{"compound": "alpha-zinc phosphide", "system": "-1% (001) biaxial strain", "method": "DFT-PBEsol", "E_strained − E_unstrained [meV per atom]": 1.511, "average in-plane stress (σ_xx + σ_yy)/2 (tensile > 0) [GPa]": -1.167}
{"compound": "RbCdSb", "space_group": "P4/nmm", "system": "+2.4% biaxial strain in the (001) plane", "method": "DFT-PBEsol", "remark": "doubtful", "E_strained − E_unstrained [meV per atom]": 4.847}
{"compound": "Zr2TaNbS4Se4", "system": "sheet, +1.5% biaxial strain in its plane", "method": "PET-OMat-S (machine-learned potential)", "E_strained − E_unstrained [meV per atom]": 4.403, "average in-plane stress (tensile positive) [N/m]": 1.214}
{"compound": "Pb3Zn2SeTe4", "space_group": "C2/m", "system": "uniaxial [100] strain of +1.6%, laterally clamped", "method": "DFT-r2SCAN", "E_strained − E_unstrained [meV per atom]": 0.604, "uniaxial tensile stress (negative in compression) [GPa]": 0.373}
{"compound": "InGa3N4", "space_group": "P3m1", "system": "-1% uniaxial strain along [0001]", "method": "GFN1-xTB (tight binding)", "E_strained − E_unstrained [meV per atom]": 0.720, "uniaxial tensile stress (negative in compression) [GPa]": -1.647}
{"compound": "InGaSe2", "system": "sheet, +2% biaxial strain in its plane", "method": "DFT-PBEsol", "E_strained − E_unstrained [meV per atom]": 6.021, "average in-plane stress (tensile positive) [N/m]": 1.491}
{"compound": "scandium aluminate (ScAlO3)", "space_group": "C2/m", "system": "-2% axial strain in the [010] direction", "method": "MACE-MPA-0 (machine-learned potential)", "E_strained − E_unstrained [meV per atom]": 3.911, "uniaxial tensile stress (negative in compression) [GPa]": -5.976}
{"compound": "Pt2NCl", "space_group": "P-4m2", "system": "+1.6% (001) biaxial strain", "method": "DFT-PBE", "E_strained − E_unstrained [meV per atom]": 3.127, "average in-plane stress (σ_xx + σ_yy)/2 (tensile > 0) [GPa]": 2.091}
{"compound": "high-temperature clinoenstatite (magnesium metasilicate)", "system": "-1% axial strain in the [010] direction", "method": "PET-OMAD-S (machine-learned potential)", "E_strained − E_unstrained [meV per atom]": 0.401, "uniaxial tensile stress (negative in compression) [GPa]": -1.185}
{"compound": "rutile SnO2", "space_group": "P42/mnm", "system": "+2% biaxial strain in the (001) plane, other dimensions held", "method": "rigid-ion Morse (force field)", "E_strained − E_unstrained [meV per atom]": 13.77, "average in-plane stress (σ_xx + σ_yy)/2 (tensile > 0) [GPa]": 8.752}
{"compound": "Mo3VS7Se", "space_group": "P3m1", "system": "-1% (0001) biaxial strain", "method": "DFT (LDA)", "remark": "doubtful", "E_strained − E_unstrained [meV per atom]": 3.095, "average in-plane stress (σ_xx + σ_yy)/2 (tensile > 0) [GPa]": -2.888}
{"compound": "Ga3B3N5As", "space_group": "P3m1", "system": "-0.8% biaxial strain in the (0001) plane", "method": "PBE+D3(BJ)", "E_strained − E_unstrained [meV per atom]": 1.880, "average in-plane stress (σ_xx + σ_yy)/2 (tensile > 0) [GPa]": -3.635}
{"compound": "In3Ga5N8", "space_group": "Pm", "system": "+1.5% biaxial strain in the (001) plane", "method": "PW91", "E_strained − E_unstrained [meV per atom]": 5.078, "average in-plane stress (σ_xx + σ_yy)/2 (tensile > 0) [GPa]": 3.955}
{"compound": "Cd2Zn8S8TeSe", "space_group": "Pm", "system": "-1.5% axial strain in the [100] direction", "method": "PET-OMat-S (machine-learned potential)", "E_strained − E_unstrained [meV per atom]": 1.117, "uniaxial tensile stress (negative in compression) [GPa]": -1.046}
{"compound": "SrPbTi2O6", "space_group": "P4/mmm", "system": "+1.2% (001) biaxial strain", "method": "PET-OMAD-S (machine-learned potential)", "E_strained − E_unstrained [meV per atom]": 3.553, "average in-plane stress (σ_xx + σ_yy)/2 (tensile > 0) [GPa]": 3.906}
{"compound": "Pb2FeNbO6", "space_group": "P4/mmm", "system": "+1.5% biaxial strain in the (100) plane, other dimensions held", "method": "PET-OMat-S (machine-learned potential)", "E_strained − E_unstrained [meV per atom]": 6.401, "average in-plane stress (σ_xx + σ_yy)/2 (tensile > 0) [GPa]": 4.918}
{"compound": "ZrTi3Si4", "space_group": "Cmc2_1", "system": "+1.5% (100) biaxial strain", "method": "PET-OMat-S (machine-learned potential)", "E_strained − E_unstrained [meV per atom]": 5.339, "average in-plane stress (σ_xx + σ_yy)/2 (tensile > 0) [GPa]": 3.585}
{"compound": "cubic strontium titanate", "space_group": "Pm-3m", "system": "+2% axial strain in the [001] direction", "method": "r²SCAN+D3(BJ)", "E_strained − E_unstrained [meV per atom]": 4.311, "uniaxial tensile stress (negative in compression) [GPa]": 5.691}
{"compound": "Hg2SSe", "space_group": "P-4m2", "system": "+1% (001) biaxial strain", "method": "Stillinger-Weber (force field)", "E_strained − E_unstrained [meV per atom]": 1.167, "average in-plane stress (σ_xx + σ_yy)/2 (tensile > 0) [GPa]": 0.690}
{"compound": "Na2BaMgPNO8", "space_group": "P3", "system": "+1.2% axial strain in the [11-20] direction", "method": "DFT-PBE", "E_strained − E_unstrained [meV per atom]": 0.498, "uniaxial tensile stress (negative in compression) [GPa]": 1.264}
{"compound": "FeCo3", "space_group": "Cmmm", "system": "-2.4% (001) biaxial strain", "method": "MEAM (force field)", "E_strained − E_unstrained [meV per atom]": 16.31, "average in-plane stress (σ_xx + σ_yy)/2 (tensile > 0) [GPa]": -9.795}
{"compound": "Hf8C5", "space_group": "R-3m", "system": "+1% (0001) biaxial strain", "method": "SevenNet-0 (machine-learned potential)", "E_strained − E_unstrained [meV per atom]": 2.870, "average in-plane stress (σ_xx + σ_yy)/2 (tensile > 0) [GPa]": 2.974}
{"compound": "Sr2CaF6", "space_group": "Immm", "system": "+3.6% biaxial strain in the (001) plane", "method": "PET-MAD-S 1.6 (machine-learned potential)", "E_strained − E_unstrained [meV per atom]": 14.51, "average in-plane stress (σ_xx + σ_yy)/2 (tensile > 0) [GPa]": 4.065}
{"compound": "HfSeTe", "system": "2D sheet, ε_biax = +1.5% in plane", "method": "DFT-PBEsol", "E_strained − E_unstrained [meV per atom]": 3.803, "average in-plane stress (tensile positive) [N/m]": 1.081}
{"compound": "B1 sodium chloride", "system": "+2% axial strain in the [001] direction", "method": "DFT (LDA)", "E_strained − E_unstrained [meV per atom]": 1.645, "uniaxial tensile stress (negative in compression) [GPa]": 1.223}
{"compound": "GaSbSe3", "system": "2D sheet, ε_biax = +1% in plane", "method": "DFT-PBE", "E_strained − E_unstrained [meV per atom]": 1.808, "average in-plane stress (tensile positive) [N/m]": 1.361}
{"compound": "half-Heusler YNiBi", "system": "+3% biaxial strain in (001), no Poisson relaxation", "method": "revPBE", "E_strained − E_unstrained [meV per atom]": 23.89, "average in-plane stress (σ_xx + σ_yy)/2 (tensile > 0) [GPa]": 5.155}
{"compound": "Au4VO4", "space_group": "I-42m", "system": "+1% axial strain in the [001] direction", "method": "MACE-MPA-0 (machine-learned potential)", "E_strained − E_unstrained [meV per atom]": 0.297, "uniaxial tensile stress (negative in compression) [GPa]": 0.571}
{"compound": "MgCr6Al2GaAs3", "space_group": "P-6m2", "system": "+1% biaxial strain in (0001), no Poisson relaxation", "method": "PET-OMAD-S (machine-learned potential)", "E_strained − E_unstrained [meV per atom]": 3.292, "average in-plane stress (σ_xx + σ_yy)/2 (tensile > 0) [GPa]": 3.748}
{"compound": "BaPbZr2O6", "space_group": "Pmm2", "system": "-1.6% axial strain in the [001] direction", "method": "MACE-MPA-0 (machine-learned potential)", "E_strained − E_unstrained [meV per atom]": 2.155, "uniaxial tensile stress (negative in compression) [GPa]": -2.986}
{"compound": "YSeH", "space_group": "P-6m2", "system": "-2.4% uniaxial strain along [11-20]", "method": "DFT (LDA)", "E_strained − E_unstrained [meV per atom]": 5.179, "uniaxial tensile stress (negative in compression) [GPa]": -4.420}
{"compound": "In4GaSb5", "space_group": "Imm2", "system": "shear strain of +2.4% between the [010] and [100] directions", "method": "DFT-PBEsol", "E_strained − E_unstrained [meV per atom]": 0.829, "σ_shear [GPa]": 0.347}